At the OFR2 level, delafossite YCuO2 (R-3m) (+3% biaxial strain in the (0001) plane) shows an electron effective mass of 0.69 m_0.